Within r2SCAN+rVV10, a film of palladium(111) on Pb-terminated tetragonal perovskite-type lead titanate (100) is found to have an equilibrium interface separation d_eq of 2.40 angstrom.